Relaxed structures from a DFT study of these cases:
- H2 adsorbed on amorphous Al2O3 with 7.2 OH per nm², carrying the product of O-H* + Ru(EtCp)(NC4H4) → O-Ru(EtCp)* + pyrrole
- the reaction Ru(EtCp)* + H2 → RuH* + EtCpH on amorphous Al2O3 with 7.2 OH per nm², carrying the product of O-H* + Ru(EtCp)(NC4H4) → O-Ru(EtCp)* + pyrrole
- the reaction Ru(EtCp)* + H2 → RuH(EtCp)* + H* (with that H on an atom that held the fragment) on amorphous Al2O3 with 7.2 OH per nm², carrying the product of O-H* + Ru(EtCp)(NC4H4) → O-Ru(EtCp)* + pyrrole

They can include metastable forms and reference structures, such as a clean host or a free molecule. Learned potentials proposed many of the starting structures, and made any amorphous part.

A slab (Al36C7H22O61Ru), relaxed in r2SCAN+rVV10 with the first 52 atoms held:
127
Lattice="10.3634 0 0 -0.0736 10.699 0 0 0 30" pbc="T T F"
H 0.559 4.656 6
H 9.607 0.713 6.199
H 5.632 10.403 6.731
O 0.467 5.129 6.829
O 9.748 10.666 6.761
H 9.216 6.821 7.071
O 5.081 10.394 7.52
H 5.85 3.325 7.611
H 1.074 0.032 7.696
O 8.667 6.339 7.703
O 9.895 2.857 7.856
O 7.309 9.059 7.923
O 7.394 1.112 8.008
O 5.21 2.731 8.013
O 2.407 3.369 8.13
Al 9.449 4.684 8.081
Al 1.776 5.05 8.104
O 2.843 6.349 8.106
Al 8.641 10.293 8.097
O 1.708 0.529 8.281
Al 1.059 2.227 8.485
Al 5.694 1.061 8.626
O 7.882 4.029 8.639
O 9.609 8.793 8.656
Al 8.473 2.212 8.85
Al 5.698 9.097 8.78
Al 8.071 7.672 8.858
O 3.776 9.044 9.201
Al 3.864 3.176 9.336
O 0.419 4.942 9.326
O 9.387 0.712 9.424
Al 3.141 7.388 9.432
O 4.031 1.361 9.509
O 6.329 7.542 9.528
Al 2.936 10.63 9.5
O 5.972 10.427 9.972
Al 6.879 4.149 10.114
O 0.801 2.328 10.245
O 5.134 4.168 10.174
Al 10.305 8.272 10.16
O 1.593 7.613 10.329
O 9.011 7.104 10.36
O 7.605 2.534 10.503
O 2.728 4.054 10.619
Al 0.226 0.58 10.739
O 4.096 6.629 10.674
Al 0.954 4.024 10.781
O 1.936 10.629 10.955
O 7.274 5.504 11.122
Al 5.875 6.843 11.183
O 9.971 9.604 11.252
Al 4.009 4.947 11.604
Al 8.889 5.937 11.695
Al 5.944 10.145 11.674
O 10.063 4.558 11.964
Al 8.083 1.785 12.054
Al 1.964 7.261 12.079
O 9.83 1.377 12.212
O 6.332 8.41 12.177
O 7.236 0.348 12.444
O 2.458 5.641 12.566
O 5.228 5.94 12.616
O 4.443 10.552 12.589
O 0.243 7.439 12.679
Al 2.559 10.376 12.7
O 4.498 3.536 12.765
Al 10.052 9.145 12.895
O 2.732 8.516 13.046
O 7.604 3.039 13.18
O 2.314 1.411 13.347
O 8.616 5.939 13.507
O 0.872 10.208 13.538
Al 0.43 1.204 13.718
Al 3.484 2.581 13.845
Al 5.996 3.297 13.751
Al 9.71 4.391 13.815
Al 7.017 8.517 13.833
O 8.776 8.657 13.99
Al 5.051 0.112 14.299
Al 2.27 5.346 14.307
Al 5.112 6.128 14.314
O 0.307 2.926 14.353
O 5.055 1.879 14.534
Al 9.938 7.06 14.472
O 0.559 5.548 14.558
H 1.228 3.247 14.705
O 6.499 9.982 14.75
O 2.643 3.744 14.823
O 6.472 7.138 14.781
O 9.434 0.904 14.935
O 6.033 4.69 14.896
O 3.473 6.571 14.867
Al 2.805 8.329 14.919
O 3.625 9.959 15.035
Al 7.621 5.629 15.062
O 0.945 8.081 15.225
O 8.647 4.148 15.31
Al 7.982 10.658 15.527
Al 9.098 2.5 15.801
O 8.822 6.739 15.94
H 0.633 8.739 15.859
H 6.601 1.904 16.147
O 7.501 1.573 16.217
H 8.523 7.582 16.335
O 8.444 9.469 16.721
H 3.668 2.565 16.843
O 3.055 8.406 16.759
Ru 3.467 10.362 17.124
O 10.012 2.481 17.266
H 2.69 7.785 17.389
C 3.65 1.763 17.566
H 8.73 9.783 17.58
H 10.182 3.321 17.692
H 5.814 1.246 17.899
H 1.452 1.456 17.873
C 4.769 1.072 18.11
C 2.468 1.174 18.125
C 4.296 0.069 19.04
C 2.872 0.163 19.063
H 5.923 9.521 19.218
H 2.137 10.234 19.643
C 5.089 9.859 19.843
H 4.522 8.965 20.118
H 6.295 0.725 20.837
C 5.628 10.546 21.101
H 4.885 0.179 21.743
H 6.262 9.869 21.675

A slab (Al36C7H24O61Ru), relaxed in r2SCAN+rVV10 with the first 52 atoms held:
129
Lattice="10.3634 0 0 -0.0736 10.699 0 0 0 30" pbc="T T F"
H 0.559 4.656 6
H 9.607 0.713 6.199
H 5.632 10.403 6.731
O 0.467 5.129 6.829
O 9.748 10.666 6.761
H 9.216 6.821 7.071
O 5.081 10.394 7.52
H 5.85 3.325 7.611
H 1.074 0.032 7.696
O 8.667 6.339 7.703
O 9.895 2.857 7.856
O 7.309 9.059 7.923
O 7.394 1.112 8.008
O 5.21 2.731 8.013
O 2.407 3.369 8.13
Al 9.449 4.684 8.081
Al 1.776 5.05 8.104
O 2.843 6.349 8.106
Al 8.641 10.293 8.097
O 1.708 0.529 8.281
Al 1.059 2.227 8.485
Al 5.694 1.061 8.626
O 7.882 4.029 8.639
O 9.609 8.793 8.656
Al 8.473 2.212 8.85
Al 5.698 9.097 8.78
Al 8.071 7.672 8.858
O 3.776 9.044 9.201
Al 3.864 3.176 9.336
O 0.419 4.942 9.326
O 9.387 0.712 9.424
Al 3.141 7.388 9.432
O 4.031 1.361 9.509
O 6.329 7.542 9.528
Al 2.936 10.63 9.5
O 5.972 10.427 9.972
Al 6.879 4.149 10.114
O 0.801 2.328 10.245
O 5.134 4.168 10.174
Al 10.305 8.272 10.16
O 1.593 7.613 10.329
O 9.011 7.104 10.36
O 7.605 2.534 10.503
O 2.728 4.054 10.619
Al 0.226 0.58 10.739
O 4.096 6.629 10.674
Al 0.954 4.024 10.781
O 1.936 10.629 10.955
O 7.274 5.504 11.122
Al 5.875 6.843 11.183
O 9.971 9.604 11.252
Al 4.009 4.947 11.604
Al 8.891 5.941 11.697
Al 5.948 10.143 11.668
O 10.063 4.558 11.967
Al 8.077 1.787 12.059
Al 1.958 7.253 12.072
O 9.823 1.375 12.217
O 6.333 8.413 12.181
O 7.224 0.352 12.463
O 2.46 5.639 12.572
O 5.228 5.942 12.619
O 4.447 10.559 12.562
O 0.233 7.427 12.663
Al 2.563 10.377 12.714
O 4.489 3.539 12.772
Al 10.054 9.138 12.889
O 2.73 8.51 13.023
O 7.591 3.042 13.181
O 2.3 1.427 13.323
O 8.611 5.938 13.509
O 0.866 10.206 13.542
Al 0.428 1.205 13.724
Al 5.986 3.303 13.756
Al 9.71 4.396 13.818
Al 7.017 8.526 13.839
Al 3.47 2.587 13.852
O 8.776 8.648 13.977
Al 5.056 0.124 14.263
Al 2.268 5.356 14.315
Al 5.107 6.138 14.317
O 0.305 2.93 14.367
O 5.044 1.882 14.541
Al 9.93 7.063 14.471
O 0.556 5.555 14.563
H 1.225 3.253 14.72
O 2.642 3.755 14.836
O 6.467 7.147 14.786
O 6.484 9.987 14.774
O 9.425 0.919 14.947
O 6.025 4.697 14.903
O 3.469 6.592 14.876
Al 2.797 8.347 14.894
O 3.57 10.002 14.936
Al 7.616 5.632 15.062
O 0.939 8.077 15.207
O 8.643 4.154 15.31
Al 7.965 10.691 15.538
H 0.658 8.882 15.672
Al 9.119 2.518 15.816
O 8.812 6.743 15.943
H 2.202 0.99 16.042
O 7.505 1.605 16.241
H 6.617 1.97 16.216
H 8.514 7.59 16.331
H 1.309 10.351 16.502
O 8.42 9.504 16.732
O 3.006 8.484 16.758
Ru 2.846 10.569 16.881
H 4.027 2.542 17.084
H 2.322 8.007 17.234
O 10.038 2.557 17.282
H 9.064 9.785 17.385
H 5.66 8.508 17.625
C 3.826 1.665 17.682
H 10.098 3.421 17.692
H 5.808 0.596 17.759
C 4.772 0.655 18.059
C 2.57 1.369 18.328
H 1.657 1.945 18.253
C 5.851 8.652 18.69
H 6.671 9.364 18.782
C 4.035 10.408 18.859
C 2.736 0.131 19.015
H 6.187 7.703 19.109
H 3.817 8.369 19.355
C 4.596 9.136 19.401
H 1.917 10.331 19.616
H 4.798 9.291 20.469

A slab (Al36C7H24O61Ru), relaxed in r2SCAN+rVV10 with the first 52 atoms held:
129
Lattice="10.3634 0 0 -0.0736 10.699 0 0 0 30" pbc="T T F"
H 0.559 4.656 6
H 9.607 0.713 6.199
H 5.632 10.403 6.731
O 0.467 5.129 6.829
O 9.748 10.666 6.761
H 9.216 6.821 7.071
O 5.081 10.394 7.52
H 5.85 3.325 7.611
H 1.074 0.032 7.696
O 8.667 6.339 7.703
O 9.895 2.857 7.856
O 7.309 9.059 7.923
O 7.394 1.112 8.008
O 5.21 2.731 8.013
O 2.407 3.369 8.13
Al 9.449 4.684 8.081
Al 1.776 5.05 8.104
O 2.843 6.349 8.106
Al 8.641 10.293 8.097
O 1.708 0.529 8.281
Al 1.059 2.227 8.485
Al 5.694 1.061 8.626
O 7.882 4.029 8.639
O 9.609 8.793 8.656
Al 8.473 2.212 8.85
Al 5.698 9.097 8.78
Al 8.071 7.672 8.858
O 3.776 9.044 9.201
Al 3.864 3.176 9.336
O 0.419 4.942 9.326
O 9.387 0.712 9.424
Al 3.141 7.388 9.432
O 4.031 1.361 9.509
O 6.329 7.542 9.528
Al 2.936 10.63 9.5
O 5.972 10.427 9.972
Al 6.879 4.149 10.114
O 0.801 2.328 10.245
O 5.134 4.168 10.174
Al 10.305 8.272 10.16
O 1.593 7.613 10.329
O 9.011 7.104 10.36
O 7.605 2.534 10.503
O 2.728 4.054 10.619
Al 0.226 0.58 10.739
O 4.096 6.629 10.674
Al 0.954 4.024 10.781
O 1.936 10.629 10.955
O 7.274 5.504 11.122
Al 5.875 6.843 11.183
O 9.971 9.604 11.252
Al 4.009 4.947 11.604
Al 8.889 5.938 11.697
Al 5.946 10.14 11.669
O 10.062 4.555 11.967
Al 8.066 1.786 12.06
Al 1.958 7.258 12.074
O 9.815 1.387 12.194
O 6.337 8.412 12.181
O 7.225 0.344 12.462
O 2.455 5.642 12.566
O 5.225 5.953 12.619
O 4.446 10.544 12.57
O 0.23 7.432 12.674
Al 2.563 10.376 12.721
O 4.493 3.558 12.778
Al 10.049 9.144 12.895
O 2.723 8.51 13.038
O 7.585 3.036 13.189
O 2.288 1.436 13.3
O 8.612 5.932 13.511
O 0.86 10.215 13.544
Al 0.42 1.217 13.684
Al 3.466 2.586 13.827
Al 5.984 3.287 13.787
Al 9.705 4.385 13.816
Al 7.013 8.526 13.84
O 8.772 8.661 13.993
Al 5.05 0.121 14.276
Al 2.269 5.358 14.306
Al 5.111 6.137 14.317
O 0.306 2.921 14.374
O 5.017 1.875 14.508
Al 9.933 7.051 14.467
O 0.555 5.541 14.559
H 1.248 3.254 14.697
O 2.621 3.745 14.819
O 6.473 7.146 14.789
O 6.49 9.989 14.79
O 9.386 0.928 14.873
O 6.027 4.7 14.908
O 3.47 6.585 14.875
Al 2.802 8.353 14.913
O 3.539 10.033 14.944
Al 7.618 5.619 15.066
O 0.942 8.061 15.217
O 8.648 4.135 15.316
Al 8.005 10.65 15.539
Al 9.153 2.5 15.809
H 0.623 8.761 15.804
O 8.823 6.725 15.943
H 1.624 0.536 16.147
O 7.597 1.541 16.346
H 8.533 7.57 16.337
H 1.228 10.398 16.494
O 3.055 8.482 16.749
O 8.513 9.451 16.71
H 5.201 1.745 16.888
Ru 2.857 10.598 16.935
H 2.787 2.804 17.131
H 7.257 1.635 17.237
O 10.069 2.498 17.281
H 2.465 7.952 17.289
H 8.938 9.761 17.511
C 4.444 1.378 17.566
H 0.063 3.341 17.559
C 3.144 1.94 17.671
H 6.253 10.019 17.69
C 4.542 0.224 18.401
H 4.789 8.152 18.468
C 2.396 1.131 18.594
C 5.698 10.102 18.629
H 1.362 1.291 18.86
C 3.245 0.074 19.032
C 5.431 8.698 19.159
H 6.369 8.151 19.265
H 6.355 10.636 19.329
H 2.892 9.997 19.729
H 4.949 8.724 20.139

A slab (Al36C7H22O61Ru), relaxed in r2SCAN+rVV10 with the first 52 atoms held:
127
Lattice="10.3634 0 0 -0.0736 10.699 0 0 0 30" pbc="T T F"
H 0.559 4.656 6
H 9.607 0.713 6.199
H 5.632 10.403 6.731
O 0.467 5.129 6.829
O 9.748 10.666 6.761
H 9.216 6.821 7.071
O 5.081 10.394 7.52
H 5.85 3.325 7.611
H 1.074 0.032 7.696
O 8.667 6.339 7.703
O 9.895 2.857 7.856
O 7.309 9.059 7.923
O 7.394 1.112 8.008
O 5.21 2.731 8.013
O 2.407 3.369 8.13
Al 9.449 4.684 8.081
Al 1.776 5.05 8.104
O 2.843 6.349 8.106
Al 8.641 10.293 8.097
O 1.708 0.529 8.281
Al 1.059 2.227 8.485
Al 5.694 1.061 8.626
O 7.882 4.029 8.639
O 9.609 8.793 8.656
Al 8.473 2.212 8.85
Al 5.698 9.097 8.78
Al 8.071 7.672 8.858
O 3.776 9.044 9.201
Al 3.864 3.176 9.336
O 0.419 4.942 9.326
O 9.387 0.712 9.424
Al 3.141 7.388 9.432
O 4.031 1.361 9.509
O 6.329 7.542 9.528
Al 2.936 10.63 9.5
O 5.972 10.427 9.972
Al 6.879 4.149 10.114
O 0.801 2.328 10.245
O 5.134 4.168 10.174
Al 10.305 8.272 10.16
O 1.593 7.613 10.329
O 9.011 7.104 10.36
O 7.605 2.534 10.503
O 2.728 4.054 10.619
Al 0.226 0.58 10.739
O 4.096 6.629 10.674
Al 0.954 4.024 10.781
O 1.936 10.629 10.955
O 7.274 5.504 11.122
Al 5.875 6.843 11.183
O 9.971 9.604 11.252
Al 4.009 4.947 11.604
Al 8.889 5.936 11.695
Al 5.945 10.145 11.674
O 10.063 4.559 11.963
Al 8.084 1.785 12.053
Al 1.964 7.263 12.08
O 9.83 1.378 12.21
O 6.333 8.409 12.175
O 7.238 0.347 12.444
O 2.459 5.643 12.567
O 5.227 5.941 12.617
O 4.444 10.552 12.588
O 0.242 7.442 12.684
Al 2.56 10.378 12.701
O 4.5 3.536 12.764
Al 10.052 9.149 12.897
O 2.733 8.517 13.048
O 7.604 3.038 13.179
O 2.317 1.414 13.345
O 8.617 5.941 13.506
O 0.874 10.211 13.537
Al 0.434 1.209 13.714
Al 3.487 2.583 13.846
Al 5.997 3.299 13.752
Al 9.709 4.389 13.815
Al 7.014 8.515 13.833
O 8.773 8.673 13.994
Al 5.053 0.113 14.296
O 0.312 2.929 14.347
Al 2.271 5.348 14.308
Al 5.111 6.129 14.315
O 5.058 1.88 14.534
Al 9.943 7.059 14.474
O 0.559 5.546 14.559
H 1.229 3.249 14.702
O 6.496 9.979 14.749
O 2.651 3.749 14.824
O 6.472 7.138 14.783
O 9.435 0.909 14.925
O 6.033 4.692 14.896
O 3.472 6.576 14.87
Al 2.803 8.334 14.922
O 3.623 9.966 15.033
Al 7.621 5.629 15.061
O 0.944 8.084 15.229
O 8.641 4.141 15.305
Al 8.005 10.631 15.508
Al 9.08 2.492 15.805
O 8.824 6.735 15.937
H 0.624 8.725 15.878
O 7.504 1.532 16.233
H 6.598 1.847 16.152
H 8.534 7.589 16.323
O 8.516 9.431 16.676
H 3.622 2.587 16.821
O 3.06 8.417 16.761
Ru 3.445 10.382 17.121
O 9.988 2.504 17.272
H 2.701 7.794 17.394
C 3.59 1.79 17.549
H 8.483 9.663 17.605
H 10.187 3.358 17.656
H 1.388 1.46 17.798
H 5.746 1.313 17.937
C 4.702 1.118 18.13
C 2.4 1.191 18.076
H 6.141 9.077 18.279
C 2.79 0.193 19.033
C 4.214 0.119 19.058
H 6.935 10.407 19.135
C 6.3 9.526 19.263
H 2.045 10.26 19.598
H 6.842 8.812 19.885
C 4.971 9.908 19.905
H 4.389 9.007 20.123
H 5.157 10.395 20.87

A slab (Al36C7H24O61Ru), relaxed in r2SCAN+rVV10 with the first 52 atoms held:
129
Lattice="10.3634 0 0 -0.0736 10.699 0 0 0 30" pbc="T T F"
H 0.559 4.656 6
H 9.607 0.713 6.199
H 5.632 10.403 6.731
O 0.467 5.129 6.829
O 9.748 10.666 6.761
H 9.216 6.821 7.071
O 5.081 10.394 7.52
H 5.85 3.325 7.611
H 1.074 0.032 7.696
O 8.667 6.339 7.703
O 9.895 2.857 7.856
O 7.309 9.059 7.923
O 7.394 1.112 8.008
O 5.21 2.731 8.013
O 2.407 3.369 8.13
Al 9.449 4.684 8.081
Al 1.776 5.05 8.104
O 2.843 6.349 8.106
Al 8.641 10.293 8.097
O 1.708 0.529 8.281
Al 1.059 2.227 8.485
Al 5.694 1.061 8.626
O 7.882 4.029 8.639
O 9.609 8.793 8.656
Al 8.473 2.212 8.85
Al 5.698 9.097 8.78
Al 8.071 7.672 8.858
O 3.776 9.044 9.201
Al 3.864 3.176 9.336
O 0.419 4.942 9.326
O 9.387 0.712 9.424
Al 3.141 7.388 9.432
O 4.031 1.361 9.509
O 6.329 7.542 9.528
Al 2.936 10.63 9.5
O 5.972 10.427 9.972
Al 6.879 4.149 10.114
O 0.801 2.328 10.245
O 5.134 4.168 10.174
Al 10.305 8.272 10.16
O 1.593 7.613 10.329
O 9.011 7.104 10.36
O 7.605 2.534 10.503
O 2.728 4.054 10.619
Al 0.226 0.58 10.739
O 4.096 6.629 10.674
Al 0.954 4.024 10.781
O 1.936 10.629 10.955
O 7.274 5.504 11.122
Al 5.875 6.843 11.183
O 9.971 9.604 11.252
Al 4.009 4.947 11.604
Al 8.885 5.931 11.691
Al 5.935 10.147 11.677
O 10.061 4.555 11.962
Al 8.078 1.787 12.056
Al 1.972 7.269 12.081
O 9.825 1.374 12.211
O 6.329 8.411 12.174
O 7.23 0.351 12.44
O 2.461 5.647 12.566
O 5.232 5.944 12.609
O 4.433 10.547 12.6
O 0.258 7.455 12.698
Al 2.551 10.374 12.701
O 4.516 3.546 12.774
Al 10.042 9.156 12.897
O 2.737 8.517 13.056
O 7.61 3.036 13.192
O 2.301 1.411 13.342
O 8.619 5.942 13.502
O 0.869 10.205 13.541
Al 0.419 1.198 13.719
Al 3.482 2.581 13.816
Al 6.004 3.263 13.798
Al 9.699 4.381 13.811
Al 7.017 8.512 13.828
O 8.773 8.654 13.986
Al 5.045 0.105 14.314
Al 2.268 5.351 14.305
Al 5.129 6.11 14.304
O 0.296 2.915 14.367
O 5.013 1.868 14.53
Al 9.955 7.061 14.459
O 0.553 5.529 14.552
H 1.23 3.25 14.684
O 6.5 9.975 14.739
O 2.627 3.737 14.802
O 6.477 7.134 14.787
O 9.421 0.901 14.941
O 6.045 4.687 14.909
O 3.5 6.549 14.871
Al 2.819 8.32 14.928
Al 7.633 5.634 15.063
O 3.652 9.918 15.066
O 0.983 8.048 15.236
O 8.651 4.159 15.313
Al 7.969 10.656 15.529
Al 9.093 2.51 15.812
O 8.84 6.756 15.938
O 7.497 1.586 16.162
H 0.917 8.055 16.2
H 8.521 7.604 16.309
H 2.631 2.16 16.476
H 6.779 1.804 16.756
O 2.983 8.242 16.803
O 8.312 9.477 16.77
H 0.843 0.232 17.109
H 3.56 7.551 17.129
H 5.326 10.117 17.053
Ru 3.61 10.218 17.214
C 2.711 1.459 17.296
O 9.919 2.508 17.324
H 5.118 2.782 17.295
H 8.825 9.759 17.53
C 1.777 0.418 17.616
H 10.332 3.315 17.627
H 5.099 9.466 17.623
C 3.767 1.462 18.248
C 4.877 2.464 18.317
H 6.465 1.019 18.696
H 4.491 3.365 18.81
C 2.203 10.473 18.799
H 6.931 2.696 19.001
C 6.11 1.981 19.075
C 3.491 0.403 19.185
H 1.762 9.618 19.293
H 4.1 0.128 20.032
H 5.887 1.846 20.134

A slab (Al36C7H24O61Ru), relaxed in r2SCAN+rVV10 with the first 52 atoms held:
129
Lattice="10.3634 0 0 -0.0736 10.699 0 0 0 30" pbc="T T F"
H 0.559 4.656 6
H 9.607 0.713 6.199
H 5.632 10.403 6.731
O 0.467 5.129 6.829
O 9.748 10.666 6.761
H 9.216 6.821 7.071
O 5.081 10.394 7.52
H 5.85 3.325 7.611
H 1.074 0.032 7.696
O 8.667 6.339 7.703
O 9.895 2.857 7.856
O 7.309 9.059 7.923
O 7.394 1.112 8.008
O 5.21 2.731 8.013
O 2.407 3.369 8.13
Al 9.449 4.684 8.081
Al 1.776 5.05 8.104
O 2.843 6.349 8.106
Al 8.641 10.293 8.097
O 1.708 0.529 8.281
Al 1.059 2.227 8.485
Al 5.694 1.061 8.626
O 7.882 4.029 8.639
O 9.609 8.793 8.656
Al 8.473 2.212 8.85
Al 5.698 9.097 8.78
Al 8.071 7.672 8.858
O 3.776 9.044 9.201
Al 3.864 3.176 9.336
O 0.419 4.942 9.326
O 9.387 0.712 9.424
Al 3.141 7.388 9.432
O 4.031 1.361 9.509
O 6.329 7.542 9.528
Al 2.936 10.63 9.5
O 5.972 10.427 9.972
Al 6.879 4.149 10.114
O 0.801 2.328 10.245
O 5.134 4.168 10.174
Al 10.305 8.272 10.16
O 1.593 7.613 10.329
O 9.011 7.104 10.36
O 7.605 2.534 10.503
O 2.728 4.054 10.619
Al 0.226 0.58 10.739
O 4.096 6.629 10.674
Al 0.954 4.024 10.781
O 1.936 10.629 10.955
O 7.274 5.504 11.122
Al 5.875 6.843 11.183
O 9.971 9.604 11.252
Al 4.009 4.947 11.604
Al 8.888 5.931 11.693
Al 5.937 10.148 11.675
O 10.059 4.552 11.96
Al 8.084 1.792 12.055
Al 1.972 7.265 12.081
O 9.826 1.372 12.212
O 6.333 8.411 12.171
O 7.214 0.372 12.444
O 2.467 5.647 12.574
O 5.23 5.947 12.615
O 4.434 10.546 12.589
O 0.252 7.44 12.687
Al 2.555 10.374 12.698
O 4.515 3.544 12.766
Al 10.049 9.145 12.896
O 2.731 8.517 13.056
O 7.628 3.055 13.187
O 2.311 1.406 13.352
O 8.61 5.927 13.506
O 0.871 10.203 13.536
Al 0.421 1.192 13.72
Al 3.488 2.584 13.825
Al 6.01 3.277 13.773
Al 9.684 4.364 13.81
Al 7.019 8.5 13.825
O 8.775 8.639 13.977
Al 5.061 0.106 14.297
Al 2.263 5.352 14.314
Al 5.12 6.116 14.313
O 0.298 2.909 14.359
O 5.04 1.872 14.515
O 0.544 5.516 14.548
Al 9.946 7.046 14.455
H 1.226 3.248 14.68
O 6.513 9.971 14.726
O 2.634 3.739 14.807
O 6.475 7.132 14.793
O 9.421 0.892 14.939
O 6.041 4.684 14.905
O 3.49 6.563 14.892
Al 2.805 8.334 14.933
Al 7.63 5.623 15.072
O 3.671 9.917 15.051
O 0.966 8.043 15.216
O 8.648 4.14 15.334
Al 7.977 10.641 15.531
Al 9.107 2.49 15.823
O 8.836 6.744 15.939
O 7.52 1.553 16.22
H 0.874 8.128 16.173
H 8.521 7.596 16.308
H 6.657 1.81 16.546
H 2.169 1.862 16.561
O 2.91 8.34 16.819
O 8.321 9.437 16.75
H 5.422 9.644 16.879
H 4.743 2.361 17.15
H 3.363 7.589 17.203
Ru 3.835 10.215 17.196
O 10.033 2.433 17.277
C 2.737 1.403 17.357
H 8.817 9.716 17.521
C 4.123 1.628 17.645
H 5.148 9.246 17.635
H 10.339 3.251 17.666
H 1.21 0.108 18.285
C 2.226 0.47 18.278
C 4.47 0.816 18.776
H 6.598 0.913 18.768
C 3.292 0.082 19.162
C 5.783 0.816 19.491
H 5.753 2.92 20.029
H 3.144 10.111 20.005
H 5.847 10.55 19.987
C 5.863 1.949 20.515
H 6.823 1.938 21.033
H 5.071 1.858 21.26

A slab (Al36C7H22O61Ru), relaxed in r2SCAN+rVV10 with the first 52 atoms held:
127
Lattice="10.3634 0 0 -0.0736 10.699 0 0 0 30" pbc="T T F"
H 0.559 4.656 6
H 9.607 0.713 6.199
H 5.632 10.403 6.731
O 0.467 5.129 6.829
O 9.748 10.666 6.761
H 9.216 6.821 7.071
O 5.081 10.394 7.52
H 5.85 3.325 7.611
H 1.074 0.032 7.696
O 8.667 6.339 7.703
O 9.895 2.857 7.856
O 7.309 9.059 7.923
O 7.394 1.112 8.008
O 5.21 2.731 8.013
O 2.407 3.369 8.13
Al 9.449 4.684 8.081
Al 1.776 5.05 8.104
O 2.843 6.349 8.106
Al 8.641 10.293 8.097
O 1.708 0.529 8.281
Al 1.059 2.227 8.485
Al 5.694 1.061 8.626
O 7.882 4.029 8.639
O 9.609 8.793 8.656
Al 8.473 2.212 8.85
Al 5.698 9.097 8.78
Al 8.071 7.672 8.858
O 3.776 9.044 9.201
Al 3.864 3.176 9.336
O 0.419 4.942 9.326
O 9.387 0.712 9.424
Al 3.141 7.388 9.432
O 4.031 1.361 9.509
O 6.329 7.542 9.528
Al 2.936 10.63 9.5
O 5.972 10.427 9.972
Al 6.879 4.149 10.114
O 0.801 2.328 10.245
O 5.134 4.168 10.174
Al 10.305 8.272 10.16
O 1.593 7.613 10.329
O 9.011 7.104 10.36
O 7.605 2.534 10.503
O 2.728 4.054 10.619
Al 0.226 0.58 10.739
O 4.096 6.629 10.674
Al 0.954 4.024 10.781
O 1.936 10.629 10.955
O 7.274 5.504 11.122
Al 5.875 6.843 11.183
O 9.971 9.604 11.252
Al 4.009 4.947 11.604
Al 8.889 5.936 11.697
Al 5.94 10.143 11.673
O 10.061 4.553 11.966
Al 8.074 1.789 12.059
Al 1.959 7.259 12.075
O 9.821 1.379 12.201
O 6.338 8.412 12.179
O 7.216 0.359 12.456
O 2.454 5.642 12.562
O 5.224 5.953 12.618
O 4.438 10.537 12.586
O 0.235 7.432 12.675
Al 2.556 10.373 12.703
O 4.505 3.554 12.77
Al 10.048 9.141 12.896
O 2.722 8.511 13.046
O 7.605 3.046 13.189
O 2.298 1.415 13.322
O 8.611 5.928 13.512
O 0.864 10.207 13.546
Al 0.418 1.205 13.702
Al 3.478 2.579 13.814
Al 5.996 3.278 13.785
Al 9.695 4.376 13.815
Al 7.015 8.515 13.839
O 8.775 8.649 13.992
Al 5.058 0.115 14.294
Al 2.263 5.347 14.299
Al 5.113 6.125 14.317
O 0.302 2.915 14.371
O 5.023 1.871 14.5
Al 9.933 7.049 14.468
O 0.553 5.538 14.555
H 1.245 3.249 14.682
O 2.62 3.734 14.797
O 6.472 7.137 14.789
O 6.502 9.98 14.772
O 9.391 0.915 14.89
O 6.031 4.691 14.907
O 3.469 6.566 14.872
Al 2.801 8.323 14.915
O 3.612 9.961 15.013
Al 7.62 5.617 15.07
O 0.943 8.068 15.222
O 8.651 4.136 15.325
Al 7.99 10.651 15.544
Al 9.139 2.495 15.816
O 8.824 6.728 15.944
H 0.631 8.729 15.852
O 7.563 1.555 16.291
H 8.527 7.571 16.339
O 8.465 9.458 16.733
H 2.429 2.403 16.773
O 3.047 8.437 16.758
H 5.07 2.106 16.993
H 7.083 1.694 17.107
Ru 3.387 10.422 17.064
O 10.034 2.452 17.294
H 2.693 7.819 17.398
C 2.934 1.744 17.462
H 8.864 9.772 17.545
C 4.339 1.587 17.595
H 0.064 3.262 17.618
H 6.446 10.504 18.171
C 2.298 0.859 18.404
H 1.228 0.761 18.509
C 4.587 0.58 18.602
C 5.928 0.097 19.046
C 3.315 0.175 19.135
H 6.822 2.075 19.297
H 5.73 9.883 19.634
C 6.681 1.151 19.864
H 3.095 10.138 19.912
H 7.668 0.79 20.156
H 6.127 1.41 20.767
